DFT results

Formula, Symmetry, Case, Method, Volume [Å3/atom]
AuAlOSe, R3m, -, PBE+D3(BJ), 16.6
phenacite-type Ge3N4, -, -, LDA, 12.1
NiAuCuAl, F-43m, -, PBE, 13.7
Sr2HfRuO6, I4/m, -, SevenNet-0 (machine-learned potential), 13.2
Ba2PdHgO4, P4/mmm, -, SevenNet-0 (machine-learned potential), 20.3
Sr3Hf2NbO9, P-3m1, -, revPBE, 14.3
InAlBN3, P3m1, -, LDA, 10.3
Pt3Se2Te4, C2/m, "C2/m-ordered, unlike-pair fraction 39%", PBE+D3(BJ), 23.1
CrCoZnSi, F-43m, under 6 GPa, PBE, 11.8
SrIn2TiO6, R32, -, PET-OMat-S (machine-learned potential), 13.9
NbMo3Se8, Imm2, -, rev-vdW-DF2, 21.4
Al4B3P7, Cm, -, PET-OMat-S+D3(BJ) (machine-learned potential), 16.1